Computed values

According to r²SCAN, orthorhombic lutetium iridium phosphide LuIrP (Pnma, orthorhombic) has a width of the photon-energy interval showing hyperbolic behaviour of 0.00 eV, a CIELAB chroma C*ab of 4, a lightness L* of 72, a CIE a* of 4, a b* color value (+ yellow, − blue) of 3 and a lowest of the three principal plasma energies of 2.22 eV.
At the r²SCAN level, cubic YMgAu₂ intermetallic (Fm-3m, cubic) shows a width of the photon-energy interval showing hyperbolic behaviour of 0.00 eV, a CIELAB chroma C*ab of 21, a lightness L* of 82, a CIE a* of 7, a b* color value (+ yellow, − blue) of 20 and a lowest of the three principal plasma energies of 6.66 eV.
At the r2SCAN+rVV10 level, cubic SbTeTh₂ (Fm-3m, cubic) shows a width of the photon-energy interval showing hyperbolic behaviour of 0.00 eV, a CIELAB chroma C*ab of 7, a lightness L* of 70, a CIE a* of 3, a b* color value (+ yellow, − blue) of -6 and a lowest of the three principal plasma energies of 4.20 eV.
According to r²SCAN, Mo5Si3 (P63/mcm) has a width of the photon-energy interval showing hyperbolic behaviour of 0.00 eV, a CIELAB chroma C*ab of 1, a lightness L* of 77, a CIE a* of 1, a b* color value (+ yellow, − blue) of 1 and a lowest of the three principal plasma energies of 2.85 eV.
According to r²SCAN, orthorhombic strontium silver silicide Sr₂AgSi₃ (Fmmm, orthorhombic) has a width of the photon-energy interval showing hyperbolic behaviour of 0.00 eV, a CIELAB chroma C*ab of 7, a lightness L* of 69, a CIE a* of -2, a b* color value (+ yellow, − blue) of -6 and a lowest of the three principal plasma energies of 1.24 eV.
At the r²SCAN level, orthorhombic SrCd₅Zn₂ intermetallic (Immm, orthorhombic) shows a width of the photon-energy interval showing hyperbolic behaviour of 0.00 eV, a CIELAB chroma C*ab of 2, a lightness L* of 86, a CIE a* of 1, a b* color value (+ yellow, − blue) of 2 and a lowest of the three principal plasma energies of 5.43 eV.
At the r²SCAN level, tetragonal Pd₉In₂Sn intermetallic (P4/mmm, tetragonal) shows a width of the photon-energy interval showing hyperbolic behaviour of 0.00 eV, a CIELAB chroma C*ab of 4, a lightness L* of 85, a CIE a* of 1, a b* color value (+ yellow, − blue) of 4 and a lowest of the three principal plasma energies of 4.07 eV.
According to r2SCAN+rVV10, SbTe2 (P-3m1) has a width of the photon-energy interval showing hyperbolic behaviour of 0.00 eV, a CIELAB chroma C*ab of 10, a lightness L* of 79, a CIE a* of -5, a b* color value (+ yellow, − blue) of -9 and a lowest of the three principal plasma energies of 4.96 eV.
At the r2SCAN+rVV10 level, tetragonal BaMgIn₃ intermetallic (I-4m2, tetragonal) shows a width of the photon-energy interval showing hyperbolic behaviour of 0.00 eV, a CIELAB chroma C*ab of 3, a lightness L* of 79, a CIE a* of 2, a b* color value (+ yellow, − blue) of -3 and a lowest of the three principal plasma energies of 2.85 eV.
According to r2SCAN+rVV10, alpha-Ta2C (P-3m1) has a width of the photon-energy interval showing hyperbolic behaviour of 0.00 eV, a lightness L* of 76, a lowest of the three principal plasma energies of 3.75 eV and a plasmonic FOM (−Re ε/Im ε) at 633 nm of 0.00.
According to r2SCAN+rVV10, CaAu (Cmcm) has a width of the photon-energy interval showing hyperbolic behaviour of 0.00 eV, a CIELAB chroma C*ab of 15, a lightness L* of 74, a CIE a* of 13, a b* color value (+ yellow, − blue) of 7 and a lowest of the three principal plasma energies of 4.12 eV.
At the r²SCAN level, orthorhombic CsRb₂Au₅Zn₂ intermetallic (Amm2, orthorhombic) shows a width of the photon-energy interval showing hyperbolic behaviour of 0.00 eV, a CIELAB chroma C*ab of 8, a lightness L* of 74, a CIE a* of -8, a b* color value (+ yellow, − blue) of 1 and a lowest of the three principal plasma energies of 1.68 eV.